First-principles data

## baddeleyite (ZrO2), As on the Zr site (As_Zr), -1 charge state, 1 × 10²⁰ defects per cm³, excluding scattering by free carriers, isotropic average
PBEsol (partly with r2SCAN force constants) + T-matrix and Boltzmann transport results
remark: the same calculation in r2SCAN missed its lab check on dopants that give free carriers; the defect's scattering is probably a little low; the host's anharmonic force constants fit less well than usual
LTC at 300 K with the defect modelled solely by changes in interatomic force constants: 9.69 W/(m·K)

## interstitial hydrogen in amorphous indium gallium oxide (In:Ga = 1:5)
HSE06 (relaxed in HSE06) results
remark: a learned potential made the glass; not checked against measurements; the RPA puts such levels lower in energy
site-to-site standard deviation of the charge transition level ε(+1/-1) with the -1 state restricted to the hydride: 0.19 eV

## gas-phase reaction SiH3OCH3 → SiHOCH3 + H2
CCSD(T)//PBE0-D3(BJ) results
remark: not checked against measurements
enthalpy change for the reaction at 298 K: 178.6 kJ/mol

## (101) surface of α-cristobalite SiO2 bearing 2.4 trimethylsiloxy and 2.4 OH groups per nm², etch step (*O)Si(CH3)3 + HCl(g) → *OH + SiCl(CH3)3(g) (HCl breaking the last Si-O back bond), lateral cell area of 1.63 nm²
transition-state theory on rev-vdW-DF2//r2SCAN+rVV10 results
remark: r2SCAN+rVV10 missed its lab check on barriers
lg(r/s⁻¹) per free surface site at 25 °C, starting from the gas at a pressure of 1 Torr: -20.4
lg(r/s⁻¹) per free surface site at 250 °C, starting from the gas at a pressure of 1 Torr: -10.8
lg(r/s⁻¹) per free surface site at 600 °C, starting from the gas at a pressure of 1 Torr: -5.6
log10 k_ads→TS (s⁻¹) at 25 °C, adsorbed state as reactant: -17.4
log10 k_ads→TS (s⁻¹) at 250 °C, adsorbed state as reactant: -4.9
log10 k_ads→TS (s⁻¹) at 600 °C, adsorbed state as reactant: 1.8